{"formula": "SiClN(C(CH3)(NCH3))(CH3) adsorbed on a cobalt/silicon-terminated CoSi(100) slab", "xc": "rev-vdW-DF2", "d(N–Si) in the adsorbate [Å]": 2.05, "d(Si–Cl) in the adsorbate [Å]": 2.12}
{"formula": "hexagonal close-packed ruthenium", "case": "r2SCAN-optimized geometry", "xc": "LAK + Boltzmann transport with a constant mean free path", "remark": "not checked against measurements", "Δρ_⊥/ρ_0 (orbital, averaged over three axes, Bλ = 100 T·nm) [%]": 0.45, "Δρ_⊥/ρ_0 (orbital, averaged over three axes, Bλ = 1000 T·nm) [%]": 15, "longitudinal orbital MR (three-axis average, field × mean free path = 100 T nm) [%]": 0.10, "longitudinal orbital MR (three-axis average, field × mean free path = 1000 T nm) [%]": 3.0}
{"formula": "quartz (silica)", "sg": "P3221", "case": "Mg_Si defect, N↑ − N↓ equivalent to 1 μB at q = +1 and 0 μB at q = 0", "xc": "DD-r²SCAN", "remark": "it has rearranged away from the named sites; the same atoms are lower as another defect", "total mass-weighted distortion ΔQ (+1/0) [amu^½ Å]": 3.46, "maximum ionic displacement between the +1 and 0 charge states [Å]": 0.41}
{"formula": "the gas-phase reaction GeH2(thf) → GeH2 + THF", "case": "thf: tetrahydrofuran", "xc": "a collision-limit estimate on CCSD(T)//PBE0-D3(BJ)", "remark": "not checked against measurements", "upper-bound log10 k(p→∞) at 200 °C, with k in s⁻¹": 8.6, "upper-bound log10 k(p→∞) at 300 °C, with k in s⁻¹": 10.0, "upper-bound log10 k(p→∞) at 400 °C, with k in s⁻¹": 11.0}
{"formula": "an adlayer of CH3CH(CH2)CH3 on Al/Ir-terminated IrAl(110)", "case": "1.02 nm² cell", "xc": "optB88-vdW//rev-vdW-DF2", "remark": "not checked against measurements; at best metastable in rev-vdW-DF2; a forced packing, past saturation", "average formation energy per adsorbed species at 7.8 per square nanometre, relative to CH4 and H2 in the gas phase [eV]": 4.76}
{"formula": "Al-terminated θ-CuAl2(100) with one adsorbed H atom per cell", "case": "cut with its top layer 1.09 Å above the next (Al) layer, 115 Å² surface cell", "xc": "r²SCAN + Boltzmann transport", "remark": "this method missed its lab check on pure metals; the bare face reconstructs in this cell", "non-specularity 1 − p of electron scattering (0 if specular)": 0.470, "⟨Δρ·d⟩ per surface, average over current directions, thick film [μΩ cm nm]": 6.86, "(ρ_film − ρ_0)·t/2 for a thick film with two identical surfaces, j ∥ [001] [μΩ cm nm]": 5.71, "(ρ_film − ρ_0)·t/2 for a thick film with two identical surfaces, j ∥ [010] [μΩ cm nm]": 8.00, "diffuse-scattering cross-section of a single defect [Å²]": 0.2, "defect-induced increase in the resistivity-thickness product, scaled to a defect density of 1 nm⁻² [μΩ cm nm]": 0.04}
{"formula": "Nb at the Σ13 (510)[001] STGB in bcc Mo", "case": "X_Mo substitutional at the GB, distance to GB plane 1.3 Å, one X atom per 0.76 nm²", "xc": "r2SCAN meta-GGA", "remark": "this method missed its lab check", "segregation energy relative to a substitutional site in bulk Mo (negative = favorable segregation) [eV]": 0.24}
{"formula": "reaction cyclo[C(CH2CH3)CH2CH2CHCH]* → EtCpH* + H* on Si-terminated IrSi(011) (axes b < a < c)", "case": "EtCpH: 1-ethylcyclopentadiene", "xc": "rev-vdW-DF2", "remark": "not checked against measurements", "Δ_rE for separately adsorbed species [eV]": 0.04}
{"formula": "amorphous InGaZnO4 of low density (5.53 g/cm³)", "case": "Zn atom (bonded to 4 O; 2.45 Å from the defect) at an O vacancy holding two H (charge +2; as one H on metal and a hydroxyl; the missing O was bonded to 2 In and 1 Zn; nearest metals In at 2.1 Å, In at 2.1 Å, Zn at 2.6 Å, Zn at 3.6 Å and Zn at 3.6 Å)", "xc": "r2SCAN meta-GGA", "remark": "such values missed their lab check; a learned potential made the glass; the sign means little, as η is near 1", "C_Q (e²qQ/h) of ⁶⁷Zn [MHz]": -20.4, "electric-field-gradient (EFG) asymmetry η": 0.94}
{"formula": "pristine (111) facet of Cu", "case": "ordered monolayer of the phosphonic acid C12H27O3P (R-PO(OH)2 → RPO3* + H2, R = dodecyl), coverage 4.55 molecules nm⁻², 1 per surface cell", "xc": "rev-vdW-DF2", "remark": "this kind of calculation missed its lab check; such tilts were far too large", "chain tilt angle from the surface normal [deg]": 38}
{"formula": "gaseous RhOBr2⁻", "case": "triplet, anion of: dibromooxorhodium", "xc": "ωB97X-D3(BJ)", "distance between Rh and O [Å]": 1.676, "central atom–ligand distance d(Rh–Br) [Å]": 2.456, "angle between two Rh–Br bonds [deg]": 146, "bromine–rhodium–oxygen angle [deg]": 107}
{"formula": "lutetium-doped wurtzite AlN (16.7% of cation sites)", "case": "(0001) thin film under +1% biaxial strain, one quasirandom Al40Lu8N48 supercell", "xc": "r²SCAN+rVV10", "mean net Bader charge of Al [e]": 2.49, "mean net Bader charge of Lu [e]": 1.94, "mean net Bader charge of N [e]": -2.40}
{"formula": "substrate-free film with 6 layers of cations cut parallel to (100) from a theta-phase Al2O3 crystal (C2/m)", "case": "planes indexed in a 11.8 × 2.9 × 5.6 Å lattice, (2×1) surface mesh, loading of 3 HF/33 Å² on each face", "xc": "r²SCAN+rVV10", "remark": "not checked against measurements", "relative change in interlayer spacing from the bulk value for cation layers 1 and 2 (layer 1 at the surface, mean of the two faces) [%]": 0.2, "relative change in interlayer spacing from the bulk value for cation layers 2 and 3 (layer 1 at the surface, mean of the two faces) [%]": 0.3, "relative change in interlayer spacing from the bulk value for cation layers 3 and 4 (layer 1 at the surface, mean of the two faces) [%]": 0.0}
{"formula": "Hf0.5Zr0.5O2:Ge (Pca2₁, Ge on 6.25% of cation sites)", "case": "(001) film with ε_xx = ε_yy = -1% in the film plane, one Hf15Zr15Ge2O64 SQS supercell, homogeneous reversal, former spacer layers carrying the polarization afterwards and former polar layers acting as spacers", "xc": "GGA-PBEsol", "remark": "not checked against measurements", "barrier height for polarization switching [meV per formula unit]": 35.8, "energy offset of the reversed-polarization state from the starting state, without dopant migration [meV per formula unit]": 0.1, "½ΔP on switching, c-axis component [μC cm⁻²]": 49.3}
{"formula": "ruthenium aluminide", "sg": "Pm-3m", "case": "P bound to the Ru vacancy, P with 7 Ru and 4 Al neighbors, one Al leaving its site to form the antisite Al_Ru, incl. vacancy formation, μ_P from PH3 consumed and H2 released, μ_Ru from pure Ru", "xc": "PBEsol on rescaled r²SCAN geometries", "remark": "not checked against measurements", "solution energy without ZPE correction [eV]": -0.40, "solution energy including r2SCAN zero-point energy [eV]": -0.59}
{"formula": "near-interface Si dangling bond (three Si–C back bonds) in model 3 of polar-face 4H-SiC/SiO2 after F addition", "case": "0.7 Å from the SiO2/4H-SiC(0001) Si-face interface (interface 1), on the 4H-SiC side", "xc": "r2SCAN meta-GGA", "remark": "one site in one model; shallow levels aren't counted; a lower structure may be missing", "thermodynamically stable charge state over the entire 4H-SiC band gap [e]": 0.00}
{"formula": "MnCl2 in its bulk form", "sg": "R-3m", "case": "etch reaction MnCl2(s) + 2 NH3(g) → MnCl2(NH3)2(g)", "xc": "ωB97M-V//r²SCAN+rVV10", "remark": "only r2SCAN+rVV10 has a lab check's verdict", "total reaction energy per atom removed [eV]": 0.41}
{"formula": "the gas-phase reaction Ti(NMe2)3(StBu) → Ti(NMe2)3 + StBu", "xc": "PBE0-D3(BJ)", "remark": "not checked against measurements", "BDE_298 [kJ/mol]": 326.4, "ΔS(298 K, 1 bar) for the reaction [J/(mol K)]": 193}
{"formula": "Si(111) terminated with one H per outermost Si atom", "case": "etch step (*Si)GeBr3 + H(g) → *Si• + GeHBr3(g) (H• breaking the last Ge-Si back bond, from the Ge side), lateral cell area of 1.15 nm²", "xc": "HSE06-D3(BJ)//r²SCAN+rVV10 with a CCSD(T) cluster correction", "remark": "not checked against measurements; its electronic state is in doubt", "energy of the adsorbed products relative to the separated reactants, before desorption [eV]": -0.81, "product desorption energy [eV]": 0.51}
{"formula": "gaseous BClBr", "case": "name: bromochloroboron", "xc": "ωB97M-V//ωB97X-D3(BJ)", "B 2s character of the excess-electron orbital in the relaxed anion [%]": 42, "B 2p character of the excess-electron orbital in the relaxed anion [%]": 27, "Br 4p character of the excess-electron orbital in the relaxed anion [%]": 14, "Cl 3p character of the excess-electron orbital in the relaxed anion [%]": 10, "weight of the relaxed anion's excess-electron orbital outside the span of the occupied free-atom shells [%]": 7, "rms radius of the added electron's orbital at the anion equilibrium geometry [Å]": 1.9}
{"formula": "adsorbed CN on the Al/Co-terminated (110) surface of CoAl", "case": "simulation cell of 0.91 nm² in the surface plane", "xc": "optB88-vdW//rev-vdW-DF2", "remark": "not checked against measurements", "integral formation energy per adsorbate at 1.1 nm⁻² coverage, vs. CH4(g), NH3(g) and H2(g) [eV]": 1.58, "integral formation energy per adsorbate at 2.2 nm⁻² coverage, vs. CH4(g), NH3(g) and H2(g) [eV]": 1.56, "integral formation energy per adsorbate at 3.3 nm⁻² coverage, vs. CH4(g), NH3(g) and H2(g) [eV]": 1.56, "integral formation energy per adsorbate at 4.4 nm⁻² coverage, vs. CH4(g), NH3(g) and H2(g) [eV]": 1.52, "integral formation energy per adsorbate at 5.5 nm⁻² coverage, vs. CH4(g), NH3(g) and H2(g) [eV]": 1.69, "integral formation energy per adsorbate at 6.6 nm⁻² coverage, vs. CH4(g), NH3(g) and H2(g) [eV]": 1.85}
{"formula": "isolated neutral He–Ni atom pair", "case": "lowest-energy state found, zero impact parameter, as a function of c.m. collision energy", "xc": "scalar-relativistic PBE0", "remark": "not checked against measurements", "distance of closest approach at 1 eV [Å]": 1.432, "distance of closest approach at 3 eV [Å]": 1.174, "distance of closest approach at 10 eV [Å]": 0.946, "distance of closest approach at 30 eV [Å]": 0.745, "distance of closest approach at 100 eV [Å]": 0.527, "distance of closest approach at 300 eV [Å]": 0.3613}
{"formula": "bare W(110) vs. amorphous Si3N4, NH2 and NH densities 4.3 and 4.3 nm⁻²", "case": "initial uptake of MoCl5 after the inhibitor 1-hexene (100 Pa; a layer with a one-molecule gap in each cell wherever it stays), at 10 Pa precursor", "xc": "transition-state theory on r²SCAN+rVV10 (no better than guessing on published processes)", "remark": "this method missed its lab check on sticking probabilities; first steps on ideal surfaces, not a film's selectivity; one patch of a glass that a learned potential made; the slab has a lower form; this approach missed its lab check on selectivity; uptake on Si3N4 may be too high; uptake on W(110) is rough", "log10 of the ratio of the uptake rate on W(110) to that on Si3N4 at 250 °C": 0.0, "log10 of the ratio of the uptake rate on W(110) to that on Si3N4 at 400 °C": 0.1}
{"formula": "H_i in a-In-Ga-Zn-O (In:Ga:Zn = 1:2:1)", "case": "171-atom model no. 4, E_F = E_CBM, chemical potential from ½H2", "xc": "DD-PBE0", "remark": "a learned potential made the glass; not checked against measurements", "formation energy of the most favorable site in the +1 charge state [eV]": -0.66, "E_form at the most stable site (q = -1, hydride only for q = -1) [eV]": 0.28}
{"formula": "rock-salt LuTe", "sg": "Fm-3m", "case": "r2SCAN structure", "xc": "r²SCAN + spin-orbit coupling", "remark": "without dispersion, so weakly bound layers or chains may lie too far apart; the lattice has imaginary phonons at 295 K in one or more functionals", "mean Fermi velocity v_F [×10⁵ m/s]": 8.73}
{"formula": "H3PO4 attack on a Si(CH2SiH3)(OH)2-NHSiH3 cluster representing SiCN with Si–N bond rupture in aqueous medium", "case": "extra explicit waters: 3, etchant: 1 M, mechanism: associative", "xc": "r²SCAN-D4/SMD//B3LYP-D4", "remark": "this method missed its lab check; the change with temperature is unreliable; ωB97M-V's Si-N barriers are far below those from measured etch rates", "log10 of the reaction rate per bond in 1/s from the Eyring equation at 80 °C with 1 M etchant": 5.8, "log10 of the reaction rate per bond in 1/s from the Eyring equation at 160 °C with 1 M etchant": 5.0}
{"formula": "the fcc Cu(111) / 4 atomic planes of rock-salt TiN(001) / fcc Cu(111) junction", "case": "listed from the bottom up, matched at 5:3:5 surface cells, strained by up to 2.3%, each crystal's close-packed rows turned from the last one's by 14° then 14°, the two leads twinned", "xc": "GGA-PBEsol", "remark": "the same calculation in r2SCAN missed its lab check; an idealized interface", "adhesion energy between the TiN and the upper Cu [J/m²]": 1.46}
{"formula": "Sc(Me-amd)Cp adsorbed on Al/Sc-terminated Al3Sc(111)", "case": "Me-amd: N,N'-dimethylacetamidinate", "xc": "rev-vdW-DF2", "maximum C-C bond length within the adsorbate [Å]": 1.50}
{"formula": "amorphous In-Ga-Zn oxide (In:Ga:Zn = 4:2:3)", "case": "In atom (bonded to 5 O at 2.07 to 2.23 Å), defect-free, quenched sample 2", "xc": "HSE06 on r²SCAN geometries", "remark": "such values missed their lab check, which had only other elements; a learned potential made the glass; the sign means little, as η is near 1", "¹¹⁵In quadrupole coupling C_Q (eQV_zz/h) [MHz]": -170}
{"formula": "CO adsorbed on bare CoSi2(111), ending in a Si-Co-Si trilayer", "case": "coverage 0.91 per nm², intact", "xc": "r²SCAN+rVV10", "adsorbate charge state from Bader charge analysis (net charge, electron gain negative) [e]": -0.29, "change in work function on adsorption (ΔΦ) [eV]": 0.09}
{"formula": "F in place of one Si atom in the top plane of the Si/Ti-terminated TiSi(210) surface", "case": "axes b < c < a, F relaxes off the site", "xc": "rev-vdW-DF2", "remark": "this method missed its lab check on pure metals", "substitution energy of F for Si (F referenced to gas-phase HF minus ½ H2, Si to solid Si) [eV]": -0.20, "E_segr from a like site at 5.0 Å depth to this site (negative if exothermic) [eV]": -1.62}
{"formula": "Sc at the coincidence interface of Al(111) with Ti-terminated TiN(111)", "case": "one solute atom per 0.90 nm², matched at 13:12 surface cells, rotated by 16.1°, TiN strained by -1.7% and -1.7%", "xc": "GGA-PBEsol", "remark": "the same calculation in r2SCAN missed its lab check; an idealized interface, with no sites tried inside the TiN; the fracture surfaces are metastable; the conductor would break within itself first", "ΔW_sep per solute atom (Rice-Wang), solute on the Al fracture surface, negative for embrittlement [eV]": -0.35}